DFT results

LaHgSi (lanthanum mercury silicide) (space group Cmcm) by DFT-r2SCAN => wavelength of the reflectance dip 400 nm, reflectance at the local minimum of the reflection spectrum 43 %
Sr2CaPd8Pt (space group R-3m) by DFT-r2SCAN => avg. Bader charge (Sr) 1.35 e, avg. Bader charge (Ca) 1.47 e, avg. Bader charge (Pd) -0.41 e, avg. Bader charge (Pt) -0.87 e
HfFeCo4 (space group F-43m) by DFT-r2SCAN => net magnetization 1.35 T, spin polarization at E_F -30 %
VOF3 (space group P1) by r²SCAN+rVV10 => electron effective mass along an axis tilted 20 degrees from [1−1−1] 16 mₑ, electron effective mass along an axis tilted 32 degrees from [11−1] 32 mₑ